Computed values

monoclinic O$_{4}$SrTe (C2/c, no. 15), (001) slab, 6.2 Å thin film by N12 => theoretical minimum direct band gap 1.405 eV
hexagonal LaO$_{3}$Y (P$\bar{6}$m2, no. 187), neutral Y$_{\mathrm{La}}$ center, 45-atom supercell by r2SCAN meta-GGA => mean outward NN displacement Δr around the defect -0.100 Å, maximum host-atom displacement 0.100 Å
BaSrPdGa (R3m), (11-20) surface, 8.9 Å film by N12-SX (remark: doubtful: it includes the strain energy of another functional's geometry) => specific surface energy 0.6 J/m^2
tetragonal AuPd$_{5}$Sr$_{8}$ (I$\bar{4}$, no. 82), Ag$_{\mathrm{Pd}}$ center (site 1 of 2), x_Ag = 20% by r2SCAN meta-GGA => unit cell dimension a 9.522 Å, lattice parameter c 9.429 Å, average bond length at the dopant site (8 nearest neighbors) 3.348 Å, relative change in volume per atom 2.473 %
tetragonal CaGeSr (P4/nmm, no. 129), In$_{\mathrm{Ca}}$ center, on 1 of 8 sublattice sites by DFT (PBEsol) => ΔE$_{sub}$ 0.3 eV
Al7As6Sb (R3m), neutral As vacancy (site 1 of 6), 42-atom cell, from the pure elements by DFT (PBEsol) => ΔE$_{f}$ 3.7 eV
cubic AgAuCaY (F$\bar{4}$3m, no. 216), (110) slab, 10.1 Å thin film by vdW-DF-C09 => WF 2.5 eV
tetragonal Ga$_{5}$HfIr (P4/mmm, no. 123) by WC => electronic DOS in a window of about ±0.4 eV centered on the Fermi energy 0.364 states/eV per atom
monoclinic CaP$_{4}$ (P2$_{1}$/c, no. 14), (010) slab, 10.3 Å thin film by vdW-DF3-opt2 (remark: doubtful: it includes the strain energy of another functional's geometry) => specific surface energy 0.9 J/m^2
tetragonal CuPtSc (I4mm, no. 107), (110) slab, 9.5 Å thin film by WC (remark: doubtful: it includes the strain energy of another functional's geometry) => specific surface energy 1.5 J/m^2
LiSrBi (Pnma), neutral Bi interstitial, 24-atom cell, from the pure elements by TPSS (remark: doubtful: it includes the strain energy of another functional's geometry) => ΔE$_{f}$ 2.5 eV
Mg3Pt12Bi (P4/mmm) by mBEEF => electronic DOS in a window of about ±0.4 eV centered on the Fermi energy 0.630 states/eV per atom